Within r2SCAN+rVV10, the reaction Ge-Se + H2O → Ge-OH + H-Se of one molecule with one Ge-Se bond in amorphous GeSe (mean over 2 typical bonds) (remark: barely checked against measurements; a learned potential made the glass; probably about 0.2 eV too low, to judge by coupled cluster on molecules; many such bonds gave no path; at some sites it includes the molecule's move from another atom, where it may react more easily) is found to have a barrier to reaction from the molecule's energetically most favourable state beside the bond of 1.33 eV.
Within RPBE on r2SCAN geometries, Fe_N in NTa [P-6m2, #187] is found to have a μ(Fe) of 0.11 Bohr magnetons.
Within r2SCAN+rVV10, the reaction O-H* + ZrCp(NMe2)3 → O-Zr(C5H5)(NMe2)2* + HNMe2 (first ligand exchange) on hydroxylated monoclinic HfO2(-111), with 2.3 terminal OH and 2.3 bridging OH per nm² (1.31 nm² cell) (remark: not checked against measurements) is found to have a binding energy before reaction (negative if bound) of -1.49 eV, a reaction energy ΔE, separated reactants → separated products of -0.91 eV, a best-site reaction energy including product desorption, from separated reactants to separated products (best of the sites found) of -3.24 eV, a reaction energy ΔE, separated reactants → adsorbed products (before desorption) of -1.77 eV and a product desorption energy of 0.87 eV.
An Al atom (bonded to 3 O at 1.85 to 1.90 Å and 1 Ta at 2.71 Å; 2.4 Å into the amorphous Al2O3 from the electrode's outer plane) in a stack of TaN(001)/a-Al₂O₃/TaN(001) MIM structure was studied in r2SCAN ΔSCF (remark: atoms' shifts narrowly missed their lab check; one small model of the interface; the stack has a lower, rebuilt form; the shift's zero is unsure by a few tenths of an eV; the frozen core made Al's shifts 12% off in test molecules), where its Al 2p CLS vs. mean BE in a-Al₂O₃ at 3–5.5 Å from the metal equals -1.43 eV.
A nearest-neighbor V_Ge–Sb_Ge pair in Ge-I (at the measured lattice, charge -3, atom: Sb with 6 Ge at 2.66 to 3.28 Å, part of the defect) was studied in r2SCAN ΔSCF (remark: such values missed their lab check, which had only other elements; one k-point can split like atoms by about 0.3 eV), where its Sb 3d core-level binding energy shift relative to substitutional Sb on the Ge site in charge state +1 equals -1.40 eV, its initial-state component of the Sb 3d XPS chemical shift, referenced to antimony substituting for germanium in the +1 charge state equals -1.39 eV and its final-state contribution to the Sb 3d core-level shift relative to Sb on the Ge site in charge state +1 equals -0.01 eV.
An O atom (bonded to 4 In; 3.57 Å from the defect) at an O vacancy (charge 0; the missing O was bonded to 4 In; nearest metals In at 1.8 Å, In at 1.9 Å, In at 2.3 Å, In at 2.8 Å and Zn at 3.8 Å) in amorphous In-Ga-Zn oxide (In:Ga:Zn = 3:1:1) was studied in HSE06 on r2SCAN geometries (remark: such values missed their lab check; a learned potential made the glass; the structure isn't a minimum in HSE06; includes a lasting rearrangement of the glass), where its oxygen-17 quadrupolar coupling C_Q equals 2.46 MHz.
diffusion of Ta along the Σ3 (111) symmetric tilt grain boundary with a [1-10] tilt axis in bcc Mo was studied in DFT-PBEsol (remark: the same calculation in r2SCAN missed its lab check), where its segregation energy referenced to the solute's lowest-energy site in bulk Mo (negative values favor segregation) equals 0.04 eV.
Within TASK on r2SCAN geometries, I-substituted In₂O₃ (Ia-3, 2.08% of O atoms replaced, dopant density 9.5×10²⁰ cm⁻³) (periodic array of neutral dopants, at the undoped r2SCAN lattice, no spin-orbit coupling) (remark: not checked against measurements) is found to have an electron Fermi energy (EF − Ec) from the unperturbed host band structure at the same carrier concentration of 1.110 eV and a DOS(EF) of the pristine host under equivalent rigid-band electron doping of 1.6e+21 per eV per cm³.
Within r2SCAN molecular dynamics, the recoil ejection of O from the surface of rearranged form of fluorinated wurtzite ZnO(10-10), with F (kick along the outward normal to the O atom, which has 4 O-Zn bonds to the surface and lies 1.75 Å below the highest atom, 1.34 nm² cell at 0 K, one trajectory after a recoil of 7.915 eV) is found to have a peak restoring force on O of 4.28 eV/Å, a height of the O atom above its initial position when the force peaks of 1.51 angstrom, an ejection angle from the surface normal as the O clears the surface of 24 deg, an E_kin,∥(O) on clearing the surface of 0.07 eV, an instantaneous kinetic energy of the substrate atoms as the O breaks clear of 0.57 eV and a maximum substrate atom displacement at the moment of O escape of 0.52 angstrom.
An In atom (bonded to 5 O at 2.05 to 2.21 Å) in amorphous In2O3 (defect-free, quenched sample 5) was studied in r2SCAN with semicore states (remark: such values missed their lab check, which had only other elements; a learned potential made the glass; the sign means little, as η is near 1), where its ¹¹⁵In NQCC (C_Q) equals 314 MHz.
rutile TiO2 with 1 Gd for Ti and 1 F for O in 16 formula units (lowest arrangement found, stress-free, space group Cm, the ideal rutile cell's axes a ≤ b) was studied in DFT (LDA) (remark: the same calculation in r2SCAN+rVV10 missed its lab check; the rutile cell can't hold a distortion that may lower it; the cell is polar, so this may be a frozen ferroelectric's response; undoped rutile TiO2 comes out much too soft), where its frequency of the a-polarised soft phonon equals 96 cm⁻¹, its soft-mode frequency along the b axis equals 155 cm⁻¹, its soft-mode frequency along the c axis equals 66 cm⁻¹, its soft-mode fraction of the ionic dielectric constant along a equals 0.16, its soft-mode fraction of the ionic dielectric tensor component ε_ion,bb equals 0.19 and its soft-mode fraction of the ionic dielectric tensor component ε_ion,cc equals 0.41.
the reaction Rh(acac)3* → Rh(acac)2* + acac* on Rh(111) precovered with 3.2 C₂H₅ per nm² (1.57 nm² cell, acac: acetylacetonate) was studied in optB88-vdW//rev-vdW-DF2 (remark: the same calculation in rev-vdW-DF2 missed its lab check on clean surfaces' barriers; any barrier to entering the layer is left out; DFT didn't follow the whole path), where its saddle-point energy with respect to the gaseous reactant equals -0.32 eV.
Within hybrid DFT (HSE06), Pdᵢ in theta-Al₂O₃ (in the lowest form on its migration path) (remark: not checked against measurements) is found to have a relaxation volume ΔV_rel of the 0 charge state of 17.4 Å3.
HO₂⁻-mediated oxidation of the Si-Si bond of SiF₃-Si(SiH₃)(GeH₃)₂ (cluster model for SiGe) in water (3 further explicit waters, etchant at 1 mol/L, multistep oxidation) was studied in r2SCAN-D4/SMD//B3LYP-D4 (remark: this method missed its lab check; the change with temperature is unreliable), where its log10 k (Eyring, per bond, k in s⁻¹, 80 °C, 1 M etchant) equals 7.8.
Within PW6B95-D3(BJ)//ωB97X-D3(BJ), the protolytic ligand exchange Ti(CH₃CH(CH₃)O)4 + HCOOH → Ti(CH₃CH(CH₃)O)3(HCOO) + CH₃CH(CH₃)OH in the gas phase (remark: the same calculation in ωB97M-V missed its lab check on transition metals' reaction enthalpies) is found to have an enthalpy of reaction at 298 K of -5.3 kJ/mol.
The removal of one surface atom as H2O(g) on restructured amorphous SiO₂ surface bearing free OH groups following uptake of 2.8 HF per nm² (1.45 nm² cell) was studied in rev-vdW-DF2//r2SCAN+rVV10 (remark: not checked against measurements; a rebuilt layer, which a real surface needn't reach; an upper bound; one patch of a glass that a learned potential made), where its E_rem, lowest value among the sites found, any ligands sourced from the surface equals 0.85 eV.
Within transition-state theory on r2SCAN+rVV10 with PBEsol's prefactor, isolated Ta(ads) at step B (triangular microfacet) of Hf(0001) (remark: this method missed its lab check on barriers; the adatom is metastable, as it's lower once it enters or rearranges the surface; the slab's magnetism may be an artefact) is found to have a step-down hop rate per path at 25 °C of 5.3e-17 s⁻¹, a step-down hop rate per path at 100 °C of 2.7e-11 s⁻¹, a step-down hop rate per path at 250 °C of 8.7e-05 s⁻¹ and a step-down hop rate per path at 400 °C of 0.35 s⁻¹.
Within HSE06 (relaxed in HSE06), interstitial O in amorphous In-Ga-Zn oxide (In:Ga:Zn = 1:3:6) (at a site where it rests at charge 0 as a peroxide ion, with O bonded to Zn at 1.92 Å, Zn at 1.95 Å, Zn at 2.24 Å, and O bonded to Zn at 1.98 Å, Zn at 2.10 Å) (remark: a learned potential made the glass; not checked against measurements, and a related check on crystals missed; one site in one model; includes a lasting rearrangement of the glass) is found to have a correlation energy U including structural relaxation of 0.17 eV.
Within harmonic transition-state theory on rev-vdW-DF2, Si₂H₆* + Br* → SiH₃SiH₂* + HBr* on Si-terminated TaSi₂(10-12) with a Br precoverage of 7.9 per nm² (1.53 nm² cell) (remark: this method missed its lab check on clean surfaces' barriers; the surface itself rearranges; an adsorbed state may be short-lived; the layer has a lower arrangement that the search missed; the barrier may be too high, as the path starts above the reactants' lowest state; the layer rearranges into a higher form than its reference, and a lower one may exist; may include a further rebuilding of the surface) is found to have a log10 of the site-normalized backward rate constant in s⁻¹ at unit coverages, 300 °C of 2.6.
Within PBEsol on rescaled r2SCAN geometries, F bound to the Co vacancy in CoSi₂ [Fm-3m, #225] (F next to 2 Si, including the vacancy's formation, F taken from HF with release of H2, removed Co referred to the pure element) (remark: not checked against measurements) is found to have a heat of solution without zero-point correction of 3.36 eV and an energy of solution corrected for zero-point vibrations using r2SCAN frequencies of 3.29 eV.
The reaction Sn* + 4 F* + 3 Ga(NMe2)3(g) → Sn vacancy + SnF(NMe2)3(g) + 3 GaF(NMe2)2(g) at a top Sn atom (originally bonded to 5 O and 1 F) on SnO₂(110) (rutile, fluorinated, F coverage 9.3 nm⁻²) (1.29 nm² cell) was studied in rev-vdW-DF2//r2SCAN+rVV10 (remark: r2SCAN+rVV10 missed its lab check on which materials etch; sensitive to the slab's thickness), where its overall reaction energy per atom removed equals 3.99 eV.
An O atom (bonded to 1 In and 2 Ga; 2.77 Å from the defect) at interstitial H (charge +1; as a hydroxyl; nearest metals Ga at 2.5 Å, In at 2.6 Å, Ga at 2.6 Å, Ga at 2.7 Å and In at 2.8 Å) in amorphous In-Ga mixed oxide with a molar In-to-Ga ratio of 1:5 was studied in DFT (r2SCAN) (remark: not checked against measurements; a learned potential made the glass; without the cell's charged background, about 0.2 eV higher per unit of positive charge; with the core hole its sign may differ), where its initial-state O 1s core-level binding energy shift relative to the O average in the defect-free film equals 0.34 eV and its initial-state contribution to the O 1s binding energy shift, referenced to the same atom with no defect present equals 0.14 eV.
A nearest-neighbor Ti_Al–Sc_Al pair in wurtzite AlN [P6₃mc, #186] (charge -1, spin 1, about Cs symmetry, nucleus: Ti with 4 N at 2.03 to 2.22 Å, part of the defect and with the most spin) was studied in DD-PBE0 on HSE06 geometries (remark: transition-metal guests' couplings missed their lab check; much of the isotropic part may be the PAW potential's error; the orbital term is left out, and may be large), where its ⁴⁷Ti isotropic hyperfine coupling constant equals 23.3 MHz.
Within PBE0-D3(BJ)/SMD//B3LYP-D4, Si nitride Si-N bond cleavage by H₂F₃⁻ (SiH(OH)₂-NHSiH₃ cluster, aqueous phase) (3 further explicit waters, etchant at 1 mol/L, associative path) (remark: this method missed its lab check) is found to have a reactant-complex free energy at 25 °C, referenced to the free reactants of 13.7 kJ/mol, a G(TS1) − G(separated reactants) for Si–F bond formation with H transfer at 25 °C of 47.7 kJ/mol, a G_rel of the intermediate (adduct, 25 °C, separated reactants as reference) of -4.4 kJ/mol and a Gibbs free energy change from the separated reactants to the product complex at 25 °C of -39.2 kJ/mol.